Computed values

Within hybrid DFT (HSE06), neutral Se_{i} in Cu2ZnAlSe4 [No. 121] (simulation box of 32 atoms) is found to have a density of electronic states g(E) within roughly 0.4 eV on either side of the Fermi level of 0.377 states/eV per atom.
Within DFT (r2SCAN), Cd_{In} (site 1 of 2) in CrAu12In3 [No. 123] (1/6 substitution) is found to have a density of electronic states g(E) within roughly 0.4 eV on either side of the Fermi level of 0.341 states/eV per atom, a DOS spin polarization near EF of 0.65 %, a total magnetization of the cell of 8.882 μB and a largest atomic spin magnetic moment of 4.026 μB.
Within HSEsol, Li2Tl [No. 63] is found to have a density of electronic states g(E) within roughly 0.4 eV on either side of the Fermi level of 0.250 states/eV per atom.
Within DFT (PBEsol), Hf substituting for Zr in YZrMo4 [F-43m] (1 in 4) is found to have a density of electronic states g(E) within roughly 0.4 eV on either side of the Fermi level of 0.869 states/eV per atom.